Calculations on Sr2Pd3CuZn4 [#115] with HSE yield a DOS within ~0.4 eV of E_F of 0.308 states/eV per atom.